Calculated properties

Calculations on AgBi2US6 (R3, no. 146) with r2SCAN+rVV10 yield a maximum integrated spin magnetization within an atomic sphere of 1.22 μ_B.
With DFT-r2SCAN, we obtain for WCoP (Pnma) (remark: metallic, and in good metals electrons carry most of the heat) a B/G of 2.26, a longitudinal sound velocity of 6.03 km s⁻¹, a v$_{t}$ of 3.18 km s⁻¹, a mean sound velocity v$_{m}$ of 3.55 km s⁻¹, a θ$_{D}$ of 463 K and a minimum lattice thermal conductivity κ$_{min}$ of 1.3 W m⁻¹ K⁻¹.
With DFT-HSE06, we obtain for SrZrSi$_{2}$O$_{7}$ (P2$_{1}$/c) a theoretical energy band gap of 6.73 eV.
With DFT-r2SCAN, we obtain for Ti$_{3}$Nb$_{2}$Al$_{3}$ (Immm) a V/N of 16.7 Å3/atom.
With DFT-r2SCAN, we obtain for Eu2CdTl (Fm-3m) a wavelength at the reflectance minimum of 670 nm and a reflectance R(λ$_{dip}$) of 52 %.
Calculations on NaLa$_{2}$TaO$_{6}$ (P2$_{1}$/c) with DFT-r2SCAN yield a magnitude of the La quadrupole coupling constant of 66.6 MHz, a highest-frequency La NQR line of 13.9 MHz, a principal component of the electric field gradient at the tantalum site of -5.91 ×10²¹ V/m², a Ta quadrupolar asymmetry parameter η$_{Q}$ of 0.99, a magnitude of the Ta quadrupole coupling constant of 453 MHz and a highest-frequency Ta NQR line of 86.9 MHz.
Calculations on LaAg$_{3}$ (Cmcm) with DFT-r2SCAN yield an average Bader volume of La of 23.2 Å³ and an average Bader volume of Ag of 22.4 Å³.
Calculations on SrMg$_{14}$FeO$_{16}$ (Pmmm) with r2SCAN+U yield an electron m* (∥ a) of 0.36 m0, an electron effective mass along c of 0.36 m0 and a m$_{e}$*[010] of 0.38 m0.
With r2SCAN+rVV10, we obtain for PbIn$_{2}$PaBr$_{8}$ (P2/m) an E above hull of 68 meV/atom, a cohesive energy of the solid of 3.42 eV/atom, a mass density of 4.79 g/cc and a ΔE$_{f}$ with SOC of -1.129 eV/atom.
With DFT-r2SCAN, we obtain for Na$_{4}$MnIn$_{3}$Se$_{8}$ (R$\bar{3}$m) a site-resolved magnetic moment (Mn) of 4.08 μ_B.
Calculations on Ba$_{4}$Ga$_{2}$Te$_{2}$S$_{5}$ (P4/mbm) with r2SCAN+rVV10 yield a bulk modulus of 42 GPa.
Calculations on Sr$_{2}$Pd$_{12}$P$_{7}$ (P$\bar{3}$) with DFT-r2SCAN yield an interband part of Im ε(ω) at a photon energy of 3 eV of 6.7 and an interband part of Im ε(ω) at a photon energy of 5 eV of 6.8.
Calculations on Ba$_{2}$AgHfSe$_{5}$ (Cmc2$_{1}$) with r2SCAN+rVV10 yield a density of states at the Fermi energy of 0.36 per eV per atom.
With DFT-r2SCAN, we obtain for ScCoRu$_{2}$C (P4/mmm) a net spin moment of 0.00 μ_B/atom.
With r2SCAN+rVV10, we obtain for Sr$_{11}$Bi$_{10}$ (I4/mmm) a V/N of 36.0 Å3/atom.
With r2SCAN shifted to the HSE06 gap, we obtain for MgScGaO4 (Imma) a direct absorption edge (α = 1 μm⁻¹) of 4.84 eV, a theoretical blueshift of the absorption onset from the bandgap of 0.06 eV, a direct absorption edge (α = 10 μm⁻¹) of 6.58 eV, a linear absorption coefficient (direct transitions, 589 nm) of 0.00 per μm and an ideal solar cell efficiency η (thickness L = 0.5 μm, direct absorption) of 0.0 %.
With DFT-r2SCAN, we obtain for TiPdSn (P6$_{3}$/mmc) a closest Pd–Sn contact distance of 2.64 Å and a nearest-neighbour spacing d(Ti–Ti) of 2.93 Å.
With DFT-r2SCAN, we obtain for Zr$_{2}$TiNi$_{3}$PdAs$_{4}$ (Pm) an average Bader volume of Zr of 13.6 Å³, an average Bader volume of Ti of 10.4 Å³, an average Bader volume of Ni of 13.2 Å³, an average Bader volume of Pd of 17.0 Å³ and an average Bader volume of As of 20.5 Å³.
Calculations on NaAgZrTe$_{3}$ (P2$_{1}$/m) with r2SCAN+rVV10 yield a principal component of the electric field gradient at the zirconium site of -3.56 ×10²¹ V/m², a Zr quadrupolar asymmetry parameter η$_{Q}$ of 0.40, a magnitude of the Zr quadrupole coupling constant of 15.1 MHz and a highest-frequency Zr NQR line of 4.41 MHz.
With r2SCAN+rVV10, we obtain for CdBiSb (P1) a Drude plasma frequency of 5.61 eV, a v$_{F}$,rms of 9.73 ×10⁵ m/s, a ρ·λ of 16.6 ×10⁻¹⁶ Ω m², a minimum plasma frequency of 3.89 eV, a largest principal plasma frequency of 6.65 eV and a ρλ product along the best axis of 12.4 ×10⁻¹⁶ Ω m².
With DFT-r2SCAN, we obtain for SrScMg$_{2}$In$_{4}$ (R$\bar{3}$m) a 450 nm reflectance of 58 %, a 550 nm reflectance of 62 %, a 633 nm reflectance of 57 % and a 650 nm reflectance of 57 %.
With r2SCAN+rVV10, we obtain for Sr$_{4}$SnAt$_{4}$ (C2/m) a closest Sr–Sn contact distance of 3.17 Å and a closest Sr–At contact distance of 3.45 Å.
With r2SCAN+U+rVV10, we obtain for CrO(PO$_{4}$) (P4/n) a m$_{h}$ (∥ ab) of 5.0 m0 and a hole effective mass along the c axis of 31 m0.
Calculations on Li$_{4}$MgTeO$_{6}$ (C2) with r2SCAN + SOC yield a spin-orbit-induced spin splitting in the valence band of 0.00 meV and a conduction-electron spin splitting of 0.00 meV.